Simulation summary

Crystal & Symmetry & System & Method & Remark & Result \\
\hline
Ta3Nb5Pt2 & Amm2 & +1.2% shear, axes [010] and [100] & GGA-PBEsol & - & density of states within about 0.2 eV of the Fermi level 1.068 states/eV per atom; energy relative to the unstrained cell 0.478 meV/atom; shear stress 0.831 GPa \\
YRhNiB2C & I-4m2 & - & LAK & - & density of states within about 0.2 eV of the Fermi level 0.199 states/eV per atom \\
InAl3N2As2 & Cm & - & r2SCAN meta-GGA & - & density of states within about 0.2 eV of the Fermi level 0.086 states/eV per atom \\
Hf4W & I4/m & - & LDA (VWN) & - & density of states within about 0.2 eV of the Fermi level 1.238 states/eV per atom \\
VN2S6 & R3 & +0.75% biaxial strain in the (0001) plane & SOGGA11 & - & density of states within about 0.2 eV of the Fermi level 0.385 states/eV per atom \\
CdY3C & Pm-3m & - & r2SCAN meta-GGA & doubtful: the average over energy may be far from the value at the Fermi level itself, and can even change the other way & density of states within about 0.2 eV of the Fermi level 1.313 states/eV per atom \\
Pt3Mg2Cu & P-3m1 & - & r2SCAN meta-GGA & - & density of states within about 0.2 eV of the Fermi level 0.456 states/eV per atom \\
Au5Al & P4/mmm & lattice fixed to that of Pt5Al & HSE06 hybrid DFT & - & density of states within about 0.2 eV of the Fermi level 0.212 states/eV per atom \\
GdFe2 & Fd-3m & - & mTASK & not the ground state & density of states within about 0.2 eV of the Fermi level 0.795 states/eV per atom; spin polarisation near the Fermi level -63.00 %; largest spin moment on one atom 6.435 μB \\
Ta5Pt & C2/m & (100) biaxial strain, ε = -0.75% & AM05 & - & density of states within about 0.2 eV of the Fermi level 0.651 states/eV per atom \\
L12 Pt3In & Pm-3m & uniaxial strain ε = +3.6% along [001] & DFT-LDA & - & density of states within about 0.2 eV of the Fermi level 0.753 states/eV per atom; mean Fermi velocity 3.906 10⁵ m/s; uniaxial stress, positive in tension 5.721 GPa \\
Ta3Mo5 & Amm2 & - & GGA-PBEsol & - & density of states within about 0.2 eV of the Fermi level 0.543 states/eV per atom; shear modulus (Hill average) 103.5 GPa; Young's modulus (Hill average) 273.4 GPa; Poisson's ratio (Hill average) 0.321; longitudinal speed of sound in a polycrystal 5.450 km/s; transverse speed of sound in a polycrystal 2.801 km/s \\
VPd7 & I4/mmm & +2% uniaxial strain along [110] & r2SCAN meta-GGA & - & density of states within about 0.2 eV of the Fermi level 0.855 states/eV per atom; energy relative to the unstrained cell 3.400 meV/atom; uniaxial stress, positive in tension 3.623 GPa \\
AgCuZn2 & P6_3/mmc & lattice fixed to that of MgCuZn2 & HLE17 & - & density of states within about 0.2 eV of the Fermi level 0.323 states/eV per atom \\
Ba2NiCuAs2 & P-6m2 & - & sX-LDA & - & density of states within about 0.2 eV of the Fermi level 0.200 states/eV per atom \\
Hf2TaSe4Te2 & P3m1 & uniaxial strain ε = -1% along [1-100] & rVV10 & - & density of states within about 0.2 eV of the Fermi level 0.404 states/eV per atom; energy relative to the unstrained cell 0.611 meV/atom; uniaxial stress, positive in tension -0.781 GPa \\
Pt2Cu5Ni & I4/mmm & (100) biaxial strain, ε = -2% & HSE06 hybrid DFT & doubtful: the average over energy may be far from the value at the Fermi level itself, and can even change the other way & density of states within about 0.2 eV of the Fermi level 0.352 states/eV per atom \\
ScTi4Cu & P4/mmm & - & vdW-DF2 & - & density of states within about 0.2 eV of the Fermi level 1.009 states/eV per atom \\
PtNiCuAl3 & P3m1 & uniaxial strain ε = -1.2% along [1-100] & HSE06 hybrid DFT & - & density of states within about 0.2 eV of the Fermi level 0.193 states/eV per atom; uniaxial stress, positive in tension -2.146 GPa \\
PdNiGe & P4/nmm & +1.5% uniaxial strain along [110] & TASK & - & density of states within about 0.2 eV of the Fermi level 0.154 states/eV per atom \\
NbTa4Mo & P3m1 & - & r2SCAN+rVV10 & - & density of states within about 0.2 eV of the Fermi level 1.073 states/eV per atom \\
GaSb2BAs4 & P3m1 & - & r2SCAN meta-GGA & - & density of states within about 0.2 eV of the Fermi level 0.383 states/eV per atom \\
ZrWS2Te2 & P3m1 & - & r2SCAN meta-GGA & - & density of states within about 0.2 eV of the Fermi level 0.296 states/eV per atom \\
Y2Ag3 & I4/mmm & - & GAM & - & density of states within about 0.2 eV of the Fermi level 0.800 states/eV per atom \\